First-principles data

Compound	Case	Method	Remark	Result
amorphous In-Ga-Zn oxide (In:Ga:Zn = 3:2:1)	O atom (bonded to 3 In and 1 Ga at 1.87 to 2.37 Å), defect-free, quenched sample 6	r2SCAN meta-GGA	such values missed their lab check; a learned potential made the glass	¹⁷O C_Q 3.00 MHz; quadrupolar asymmetry parameter ηQ 0.50
In-Ga-Zn oxide (amorphous, 2:3:1 metal atomic ratio)	O atom (bonded to 1 In, 2 Ga and 1 Zn at 1.98 to 2.12 Å), quenched structure 6, no defects	HSE06 on r2SCAN geometries	such values missed their lab check; a learned potential made the glass	¹⁷O C_Q -1.48 MHz
amorphous In-Ga-O with In:Ga = 2:1	O atom (bonded to 2 In and 1 Ga; 3.71 Å from the defect) at interstitial H (charge -1; as a hydroxyl; nearest metals Ga at 2.4 Å, In at 2.5 Å, In at 2.7 Å, In at 2.7 Å and In at 2.8 Å)	r2SCAN meta-GGA	such values missed their lab check; a learned potential made the glass; metals trap two of the electrons, and in HSE06 such forms are almost never as stable as charge +1	¹⁷O C_Q -4.32 MHz; quadrupolar asymmetry parameter ηQ 0.61
low-density a-InGaZnO4 (ρ = 4.75 g/cm³)	O atom (bonded to 1 Ga and 2 Zn; 2.67 Å from the defect) at an O vacancy holding two H (charge 0; as two H on metals; the missing O was bonded to 1 In and 3 Zn; nearest metals Zn at 1.8 Å, In at 1.9 Å, Zn at 2.0 Å, Zn at 3.2 Å and Zn at 3.2 Å)	HSE06 on r2SCAN geometries	such values missed their lab check; a learned potential made the glass; includes a lasting rearrangement of the glass	¹⁷O C_Q 5.55 MHz
amorphous Ga-Zn-O with Ga:Zn = 1:5	O atom (bonded to 4 Zn; 2.96 Å from the defect) at interstitial H (charge -1; as H on metal; nearest metals Zn at 1.5 Å, Zn at 2.0 Å, Zn at 2.7 Å, Zn at 2.8 Å and Zn at 3.0 Å)	r2SCAN meta-GGA	such values missed their lab check; a learned potential made the glass; usually not the lowest form at this charge; the sign means little, as η is near 1	¹⁷O C_Q -1.33 MHz; quadrupolar asymmetry parameter ηQ 0.97
amorphous Ga-Zn oxide (Ga:Zn = 1:2)	O atom (bonded to 4 Zn; 2.88 Å from the defect) at an O vacancy (charge 0; the missing O was bonded to 1 Ga and 3 Zn; nearest metals Zn at 1.4 Å, Zn at 1.8 Å, Zn at 1.8 Å, Ga at 3.2 Å and Zn at 3.2 Å)	r2SCAN meta-GGA	such values missed their lab check; a learned potential made the glass; includes a lasting rearrangement of the glass	¹⁷O C_Q -2.79 MHz; quadrupolar asymmetry parameter ηQ 0.41
In-Ga-Zn oxide (amorphous, 2:1:3 metal atomic ratio)	O atom (bonded to 2 Ga and 1 Zn at 1.82 to 1.95 Å), quenched structure 4, no defects	HSE06 on r2SCAN geometries	such values missed their lab check; a learned potential made the glass	¹⁷O C_Q -5.31 MHz
amorphous Ga-Zn-O with Ga:Zn = 5:1	O atom (bonded to 2 Ga and 2 Zn; 3.97 Å from the defect) at an O vacancy holding two H (charge +2; as one H on metal and a hydroxyl; the missing O was bonded to 3 Ga; nearest metals Ga at 1.9 Å, Ga at 2.0 Å, Ga at 2.1 Å, Zn at 3.0 Å and Ga at 3.1 Å)	LAK on r2SCAN geometries	such values missed their lab check; a learned potential made the glass	¹⁷O C_Q 1.79 MHz